Simulation summary

1. hexagonal Nb₅Si₃, substitutional Pt on the Si site (Pt(Si)), 8.33% Pt substitution: r2SCAN meta-GGA a 7.573 angstrom, c 5.245 angstrom, average of the 11 shortest interatomic distances from the doping site 2.796 angstrom, lattice volume change on a per-atom basis 0.725 %